Simulation summary

Formula, System, experiment, Method, Direction-averaged μ_e at 300 K [cm2/V·s], Mean electron mobility in the plane of strain at 300 K [cm2/V·s], out-of-plane component of the electron mobility μ_n under in-plane strain (300 K) [cm2/V·s]
zinc(II) oxide, +1.2% biaxial strain in the (0001) plane, "unstrained ZnO (wurtzite, P63mc): electron mobility 200 cm²/(V s) (bulk)", PBEsol on HSE06 bands+SOC, 310.8, 342.6, 247.1